Calculated properties

* Sc3Pd7 (space group C2/m, monoclinic), (100) slab, 14.1 Å thick film: HSE12s (remark: doubtful: it includes the strain energy of another functional's geometry) specific surface energy 1.47 J/m^2
* NiAs-type BaO: SevenNet-l3i5 (machine-learned potential) mean atomic volume 21.5 Å³ per atom
* Zr3NbN3 (space group Cmcm, orthorhombic), (110) slab, 12.6 Å thick film: PBEsol D(E) averaged from about 0.2 eV below to about 0.2 eV above EF 0.726 states/eV per atom
* NaHf2VF11 (space group C2/m), Cl substituting for F (site 1 of 5), 1 in 22: PBEsol total spin moment ms of the cell 6 μB, maximum site-projected spin moment 2.336 μB
* LaYPdCu (space group F-43m, cubic), (110) slab, 10.0 Å thick film: HSE06 workfunction 2.83 eV
* ordered Ge0.75Si0.25 (space group Pmm2, orthorhombic), (010) slab, 13.0 Å thick hydrogen-passivated film: HSE06 IP 4.56 eV
* Mg7In (space group C2/m, monoclinic), neutral native indium interstitial (In(i)), calculated in a cell of 32 atoms: LDA D(E) averaged from about 0.4 eV below to about 0.4 eV above EF 0.393 states/eV per atom
* ordered Cd0.5Zn0.5S0.75Se0.25 (space group Fmm2, orthorhombic), arsenic atom occupying a sulfur lattice site (As(S)) (site 2 of 2), 1 out of 12: HSE06 calculated HOMO-LUMO energy gap ΔEHL 0.863 eV, total spin moment ms of the cell 1 μB, maximum site-projected spin moment 0.339 μB
* LiAg3Ru2O6 (space group C2/m), (010) surface, 4.4 Å film: r²SCAN IP 5.65 eV
* AgSn4Sb5 (space group I4/mmm, tetragonal): vdW-DF D(E) averaged from about 0.4 eV below to about 0.4 eV above EF 0.509 states/eV per atom
* ZrSe2Cl2 (space group C2/m), sheet, 1 layer: LDA (remark: doubtful: it includes the strain energy of another functional's geometry) formation energy -1.43 eV per atom
* YPd8Ga4 (space group C2/m, monoclinic), tin atom occupying a gallium lattice site (Sn(Ga)), 1 out of 8: HISS D(E) averaged from about 0.4 eV below to about 0.4 eV above EF 0.317 states/eV per atom
* TaWMo2Se8 (space group Cm, monoclinic), neutral native molybdenum interstitial (Mo(i)), relative to the pure elements, supercell of 24 atoms: r²SCAN (remark: doubtful: it includes the strain energy of another functional's geometry) formation energy 1.64 eV
* TaSi7C8 (space group Cm, monoclinic), neutral silicon-on-carbon antisite defect (Si(C)) (site 2 of 8), calculated in a cell of 32 atoms: r²SCAN mean outward relaxation of the nearest neighbours around the defect 0.311 Å, largest atomic shift in the host crystal 0.340 Å
* SrCaNI (space group P6_3mc, hexagonal), neutral calcium vacancy defect (Vac(Ca)), calculated in a cell of 32 atoms: PBEsol total spin moment ms of the cell 1.999 μB, maximum site-projected spin moment 0.529 μB
* Cu2Sb2S5 (space group C2/m): rVV10 D(E) averaged from about 0.2 eV below to about 0.2 eV above EF 0.612 states/eV per atom, VRH shear modulus G 11.08 GPa, polycrystalline Young's modulus (Hill) 30.20 GPa, polycrystalline Poisson's ratio ν (Hill average) 0.363
* Co5Ni4Cu3 (space group Cm, monoclinic): MACE-MPA-0 (machine-learned potential) formation energy 0.06 eV per atom
* CoCuAl4 (space group P3m1, trigonal), neutral aluminum vacancy defect (Vac(Al)) (next to 12 Al), relative to the pure elements, supercell of 24 atoms: HSE06 (remark: doubtful: it includes the strain energy of another functional's geometry) formation energy 0.52 eV
* D022 TaAl3, nickel atom occupying a tantalum lattice site (Ni(Ta)), 1 out of 9: AM05 D(E) averaged from about 0.4 eV below to about 0.4 eV above EF 0.233 states/eV per atom
* CrRh2 (space group I4_1/amd, tetragonal), (001) slab, 11.3 Å thick film: r²SCAN (remark: doubtful) net spin moment 0.67 μ_B/atom
* HfTa2MoC4 (space group C2/m): PET-OMAD-S (machine-learned potential) formation energy -0.60 eV per atom
* ordered Cd0.5Hg0.5Se0.5Te0.5 (space group Pmc2_1, orthorhombic), (110) slab, 7.7 Å thick film: HSE06 average distance from each atom to its closest neighbor 2.643 Å, geometric slab thickness excluding atomic radii 5.920 Å, minimum interatomic distance 2.537 Å
* Ti3B4 (space group C2/m, monoclinic), sulfur atom occupying a boron lattice site (S(B)) (9-fold site), 1 out of 20: v2-sregTM D(E) averaged from about 0.4 eV below to about 0.4 eV above EF 0.325 states/eV per atom
* Pt2Bi3Te (space group P-3), P substituting for Te, 1 in 6: optB88-vdW (remark: doubtful) D(E) averaged from about 0.4 eV below to about 0.4 eV above EF 0.504 states/eV per atom